DFT results

Crystal, Symmetry, Case, Theory, Remark, Result
gaseous BF(NH2)2, -, name: diaminofluoroborane, B2GP-PLYP-D3(BJ)//ωB97X-D3(BJ), not checked against measurements, adiabatic IE 9.64 eV
amorphous In-Zn-O with In:Zn = 2:1, -, "O atom (bonded to 3 In and 1 Zn; 2.80 Å from the defect) at interstitial H (charge -1; as H on metal; nearest metals Zn at 1.7 Å, In at 2.0 Å, Zn at 2.7 Å, In at 2.8 Å and In at 3.2 Å)", r²SCAN, such values missed their lab check; a learned potential made the glass; usually not the lowest form at this charge, ¹⁷O C_Q -1.99 MHz; asymmetry parameter η of the electric field gradient tensor 0.38
a-SiO2 with a surface OH coverage of 4.1 per nm², -, "reaction O-H* + MoOCl4 → O-MoOCl3* + HCl at a full inhibitor layer of ethanol (bound by EtOH + OH* → C2H5O* + H2O; 3.4 per nm²), less one molecule per cell,, at a gas pressure of 10 Pa, in a 1.45 nm² simulation cell", transition-state theory on rev-vdW-DF2//r2SCAN+rVV10, not checked against measurements; an unconfirmed saddle; one patch of a glass that a learned potential made; the separated products may be too high; the slab has a lower form; with estimated vibrations, "common logarithm of the net per-site reaction rate in s⁻¹ at 250 °C, competition from other reactions ignored -0.1; common logarithm of the net per-site reaction rate in s⁻¹ at 400 °C, competition from other reactions ignored -0.3; common logarithm of the net per-site reaction rate in s⁻¹ at 550 °C, competition from other reactions ignored -0.4"
glassy InGaZnO4, -, "Zn atom (bonded to 5 O; to 4 O without the defect; 2.61 Å from the defect) at an O vacancy holding two H (charge +2; as one H on metal and a hydroxyl; the missing O was bonded to 2 In, 1 Ga and 1 Zn; nearest metals Ga at 2.0 Å, In at 2.2 Å, Zn at 2.5 Å, In at 2.5 Å and Zn at 3.2 Å)", r²SCAN, "not checked against measurements; a learned potential made the glass; without the cell's charged background, about 0.2 eV higher per unit of positive charge; with the core hole its sign may differ", initial-state chemical shift of the Zn 1s binding energy from its mean in the defect-free film 0.23 eV; initial-state Zn 1s core-level binding energy shift relative to the same atom in the defect-free structure -0.24 eV
nitrided SiO2/Si(001) system, -, "Si dangling bond (backed by three Si, a model of the Pb1 centre) with added H near the interface, Si side of interface 2, d = 0.6 Å", HSE06, one site in one model; a lower structure may be missing; this method missed its lab check, "binding energy Eb (> 0 if bound) with respect to the H interstitial 8.6 Å deep in Si, for EF at the Si VBM 2.11 eV; energy gained on trapping H from an interstitial site 8.6 Å deep in the Si with EF at Si midgap 2.67 eV; Eb (relative to H_i at 8.6 Å depth in Si, EF = EC of Si, positive if bound) 2.32 eV"
(0001)-oriented β-Si3N4 covered by OH and NH species at respective areal densities of 6.0 and 6.0 per nm², -, "etch step (*N)2(*NH)SiF + HF(g) → (*N)2SiF2···*NH2 (HF adding across the Si-N back bond (to *NH), with a neighbouring group of the surface as the proton's relay), computational cell spanning 1.50 nm² in the surface plane", HSE06-D3(BJ)//r2SCAN+rVV10 with a CCSD(T) cluster correction, "not checked against measurements; the surface is metastable, as it has a lower form", adsorption energy E_ads before reaction (negative = exothermic) -0.50 eV; product energy minus the sum of the isolated reactant energies 0.39 eV
"Ge-terminated Si(001)-(2×1), clean apart from the reaction site, with Ge as the top atomic layer", -, "reaction SiH2* → Si* + H2(g) (elimination from an adsorbed fragment; the group's H leaves with one of its own H atoms) bridging the two atoms of one dimer (Ge and Ge), cell cross-section 2.36 nm² parallel to the surface", transition-state theory on r2SCAN+rVV10, not checked against measurements; a higher saddle may lie on the way, log10(k/s⁻¹) at 400 °C 0.5; log10(k/s⁻¹) at 600 °C 3.3; log10(k/s⁻¹) at 800 °C 5.2; log10(k/s⁻¹) at 1000 °C 6.4
otherwise H-covered Si(001)-2×1 with unrebonded SB steps, -, "reaction SiH3* + H* → SiH2* + H2(g) (elimination from an adsorbed fragment; the group's H leaves with the other site's H) at two neighbouring atoms of a step's edge (Si-SiH3 and Si-H), 4.73 nm² cell", rev-vdW-DF2//r2SCAN+rVV10, not checked against measurements; other bonds change too; the path's product lies well above the lowest, reverse barrier from the adsorbed products 0.26 eV
the gas-phase reaction Zr(NMe2)3(OEt) → ZrH(NMe2)3 + MeCHO, -, -, r2SCAN-D4//PBE0-D3(BJ), not checked against measurements, 298 K reaction enthalpy 230.8 kJ/mol
bond scission in Mo(HF)(NH)F3* to give Mo(NH)F3* and HF* on a β-Mo2N(001) slab terminated by Mo and N atoms, -, -, r2SCAN+rVV10//rev-vdW-DF2, this method puts whole depositions too far uphill, ΔE_rxn (species adsorbed separately) -0.07 eV
α-AlF3(01-12) at its sixfold-coordinated site, -, "ligand transfer F* + AlCl(CH3)2 → CH3* + AlFCl(CH3), which hands CH3 to a top Al atom (originally bonded to 6 F), simulation cell with a 1.92 nm² cross-section parallel to the surface", r2SCAN+rVV10, not checked against measurements, E_ads before reaction (negative = bound) -2.23 eV; reaction energy ΔE = E(separated products) − E(separated reactants) 0.16 eV; E(adsorbed products) − E(separated reactants) -2.72 eV; desorption energy (E_des) of the gas-phase product 2.88 eV
gaseous AlMe2(OSiMe3)⁻, -, "doublet, anion of: dimethyl(trimethylsiloxo)aluminium", ωB97X-D3(BJ), the ion is at best metastable, "stockholder (Hirshfeld) charge on Al 0.14 e; lowest Hirshfeld charge on a single methyl ligand -0.34 e; q_max (Hirshfeld, single CH3 ligand) -0.33 e; Hirshfeld charge on the trimethylsiloxo ligand -0.47 e; Hirshfeld atomic spin population of aluminum 0.74; Hirshfeld spin population of each methyl group bound to the central atom 0.09"
the gas-phase dissociative ionization e⁻ + InCl2(OH) → InCl2⁺ + OH + 2 e⁻, -, -, PBE0-D3(BJ)//ωB97X-D3(BJ), not checked against measurements, thermodynamic threshold energy at 0 K 11.45 eV
reaction AsO2Cl(g) + e⁻ → AsO2⁺(g) + Cl(g) + 2e⁻, -, -, ωB97M-V//ωB97X-D3(BJ), not checked against measurements, thermodynamic threshold energy at 0 K 13.07 eV
"fluorinated ZnO(10-10) in the wurtzite structure, 11.9×10¹⁴ F/cm²", -, "reaction Zn* + TMEDA(g) → Zn(TMEDA)* (TMEDA = tetramethylethylenediamine) at a top Zn atom (originally bonded to 4 F and 1 O), simulation cell with a 1.34 nm² cross-section parallel to the surface", rev-vdW-DF2//r2SCAN+rVV10, "not checked against measurements; a state may be metastable; the surface is metastable, as it has a lower form", reaction energy of ligand uptake -1.69 eV
cadmium selenide, P63mc, "Fe solute atom at an Cd lattice site near the I2 SF on (0001), defect charge of +1", r²SCAN, not checked against measurements, "dopant segregation energy at the site closest to the fault plane, taken from the side of the polar fault with the lower dopant energy, negative values meaning segregation is favored 0.027 eV; minimum segregation energy over sites near the planar fault, for the side of the polar fault on which the defect has the lower energy, negative if bound to the fault 0.007 eV"
wurtzite AlN, P63mc, "P on Al's site, charge 0, atom: Al with 5 N at 1.94 to 2.06 Å, 4.8 Å from the defect", HSE06 ΔSCF on r2SCAN geometries, "such values missed their lab check, which had only other elements", Al 2p BE shift vs. pristine crystal -0.42 eV
an isolated pair of neutral Ni and Sb atoms, -, "lowest electronic state found, spin-unrestricted", scalar-relativistic r2SCAN, -, S² expectation value at an internuclear distance of 0.7 Å 0.76; S² expectation value at an internuclear distance of 0.8 Å 0.76; S² expectation value at an internuclear distance of 0.9 Å 0.76; S² expectation value at an internuclear distance of 1 Å 0.76; S² expectation value at an internuclear distance of 1.1 Å 0.76; S² expectation value at an internuclear distance of 1.2 Å 3.76
gaseous SiF2I, -, name: difluoroiodosilyl radical, ωB97M-V//ωB97X-D3(BJ), -, Si 3p weight in the hole orbital created by vertical ionization 28 %; Si 3s weight in the hole orbital created by vertical ionization 28 %; I 5p weight in the hole orbital created by vertical ionization 27 %; F 2p weight in the hole orbital created by vertical ionization 11 %; residual weight of the vertically ionized orbital after projecting out the occupied free-atom shells 5 %; √⟨r²⟩ of the orbital emptied upon vertical ionization 1.9 Å
Co(0001) with adsorbed SOCl2 and no other surface species or termination layer, -, "coverage 1.19 per nm², reacted: split into S (on Co), O (on Co) and 2 × Cl (on Co), 1 S-O and 2 S-Cl bonds opened", vdW-DF2, -, shortest adsorbate–surface S–Co distance 2.23 Å
gas-phase dissociative ionization e⁻ + MeOH → OCH3⁺ (rearranged) + H + 2 e⁻, -, parent molecule: methanol, B2GP-PLYP-D3(BJ)//ωB97X-D3(BJ), this method's mean absolute error is over its lab check's limit, thermodynamic threshold energy at 0 K 11.50 eV
Al(CH3)3Br adsorbed on Mo(110), -, -, r2SCAN+rVV10//rev-vdW-DF2, "the same calculation in rev-vdW-DF2 missed its lab check; an adsorbate has partly split; a pose with a barely broken bond is lower; some starts fell apart, so it may be short-lived", "ΔEf [Al(s), HBr(g), CH4(g), H2(g) reference] -1.13 eV"
asymmetric 52.2° grain boundary (3 -4 0)/(2 -11 10) (Σ75) in CsCl-type OsAl, -, -, r2SCAN + Landauer transport, this method missed its lab check on pure metals' clean boundaries, specific resistance 1.32 fΩ m²; mean electron reflection probability 64.3 %; conductance per area from the Landauer formula 0.4874 ×10¹⁵ S/m²
bare NiAl(110), -, "O atom (bonded to C; O-C 1.17 Å) of intact adsorbed Co(CO)3(NO), coverage 1.08 per nm²", r2SCAN on r2SCAN+rVV10 geometries, -, "Bader effective charge of oxygen in the ground state -1.15 e; Q_Bader of O (final state, incl. core-hole charge) -0.75 e; change in adsorbate Bader electron population from the ground state to the core-hole state (overestimates electron transfer) 0.90"
ethylenediamine-assisted hydrolysis of the Si–N bond in the silicon nitride cluster model Si(NH2)3-NHSiH3 in aqueous solution, -, "extra explicit waters: 3, etchant: 1 M, mechanism: associative", ωB97M-V/SMD//B3LYP-D4, this method missed its lab check, "electronic energy change on forming the reactant complex from the isolated reactants -44.5 kJ/mol; electronic energy change from the separated reactants to the first transition state (forming the Si-O bond) -0.8 kJ/mol; electronic energy of formation of the first intermediate (adduct) from the isolated reactants -5.3 kJ/mol; relative electronic energy of TS2 (H transfer, separated reactants as zero) 2.0 kJ/mol; E_elec rel. to isolated reactants (2nd intermediate, adduct) -24.2 kJ/mol; electronic energy of the hydrogen-transfer transition state (TS3) referenced to the infinitely separated reactants -10.6 kJ/mol"
aqueous-phase silicon–oxygen bond scission by HF2⁻ in silicon oxynitride modeled as the Si(NH2)(OH)2-OSiH3 cluster, -, "extra explicit waters: 3, etchant: 1 M, mechanism: associative", PBE0-D3(BJ)/SMD//B3LYP-D4, "this method missed its lab check; probably overstates the barrier, as another protonated group would leave first", Gibbs free energy barrier at 25 °C (largest rise from the reactants or any preceding minimum) 63.5 kJ/mol; log10 of the pseudo-first-order Eyring rate constant per bond in s⁻¹ at 25 °C and 1 mol/L etchant 1.7
H3PO4 attack on a WO2(OH)-OWO2OH cluster representing WO3 with W–O bond rupture in aqueous medium, -, "microsolvated by 3 extra waters, 1 mol/L etchant, metal binds the entering ligand first", r2SCAN-D4/SMD//B3LYP-D4, "this method missed its lab check; no saddle was found, so a constrained structure stands in for it; in ωB97M-V/SMD it lies below a neighboring minimum, so is no barrier from that side; includes the metal's uptake of water; the metal may hold too few waters; forms with a further bridge, which can be much lower, were left out", free energy of the third transition state (W-O bond breaking) with respect to the isolated reactants at 25 °C -8.8 kJ/mol
vanadium nitride, P-6m2, "Co in solid solution, rich limits from the elemental reference phases or the onset of spontaneous vacancy formation, neglecting secondary compound phases", PBEsol on r2SCAN geometries, the same calculation in r2SCAN missed its lab check, "equilibrium activation energy Q for diffusion via V vacancies in the V-rich limit, measured from its lowest-energy site 6.93 eV; equilibrium activation energy for diffusion by the V vacancy mechanism, relative to its most stable site (N-rich limit) 4.17 eV"
HfF4 + AlH(CH3)2 → HfHF3 + Al(CH3)2F (gas-phase ligand exchange), -, -, ωB97X-D3(BJ), -, ΔS_rxn at 298 K and 1 bar 13.9 J/(mol K); zero-point energy correction to the reaction enthalpy 1.2 kJ/mol
gas-phase dissociative electron attachment e⁻ + Si(O)Me → SiO⁻ + CH3, -, -, CCSD(T)//ωB97X-D3(BJ), not checked against measurements, thermodynamic threshold energy at 0 K 0.79 eV
the gas-phase oxidative addition Ir(acac)(CO) + N2H4 → Ir(acac)(NH2)2(CO), -, acac: acetylacetonate, transition-state theory with Eckart tunneling on r2SCAN-D4//ωB97X-D3(BJ), the same calculation in ωB97M-V missed its lab check on rates; spin-contaminated; may be far slower at low pressure, log10 of the high-pressure-limit rate constant (cm³ molecule⁻¹ s⁻¹) at 100 °C -10.2; log10 of the high-pressure-limit rate constant (cm³ molecule⁻¹ s⁻¹) at 200 °C -11.0; log10 of the high-pressure-limit rate constant (cm³ molecule⁻¹ s⁻¹) at 300 °C -11.5; log10 of the high-pressure-limit rate constant (cm³ molecule⁻¹ s⁻¹) at 400 °C -11.8
ScAl7N8, Cm, "Re substitutional on Sc (Re_Sc), chemically ordered alloy", r²SCAN, this charge state isn't settled, "Q_Bader(Re), q = -1 0.88 e"